Calculated properties

Crystal & Symmetry & System & Theory & Surface energy [J/m2] \\
\hline
Sc5O4 & P-3m1 & (01-12) surface & r2SCAN & 1.2 \\